[r2SCAN+rVV10] Al2Co8MoNb in P3m1, neutral cobalt vacancy (VCo) (site 1 of 4), 36-atom cell: density of states within about 0.4 eV of the Fermi level = 0.916 states/eV per atom, spin polarisation near the Fermi level = -38.72 %, net spin moment of the cell = 41.03 μB, largest spin moment on one atom = 1.838 μB
[DFT-LDA] Cu2MgY2 in P4/mbm, neutral yttrium self-interstitial (Y(i)), 30-atom cell: density of states within about 0.4 eV of the Fermi level = 0.752 states/eV per atom
[BEEF-vdW] FeCo5 in P-62m: density of states within about 0.4 eV of the Fermi level = 1.118 states/eV per atom, spin polarisation near the Fermi level = -63.12 %, largest spin moment on one atom = 2.516 μB
[r2SCAN meta-GGA] AgInZn in P3m1, tin substituting for indium (SnIn), 1 in 9: density of states within about 0.4 eV of the Fermi level = 0.311 states/eV per atom
[SG4] HfTiGe in Fmmm: density of states within about 0.4 eV of the Fermi level = 0.885 states/eV per atom
[r2SCAN+SOC] ordered Mg0.5Zn0.5TiPd2 in R-3m, neutral zinc vacancy (VZn), 32-atom cell: density of states within about 0.4 eV of the Fermi level = 0.801 states/eV per atom
[GGA-PBEsol] Cu3PS4 in P-43m: density of states within about 0.4 eV of the Fermi level = 0.237 states/eV per atom
[DFT-LDA] HfS2SeSnTe in P1: density of states within about 0.4 eV of the Fermi level = 0.263 states/eV per atom